DFT-r2SCAN gives K$_{2}$Na$_{2}$SSe [P4mm] a lattice constant a of 4.652 Å and a c-axis lattice parameter of 7.572 Å.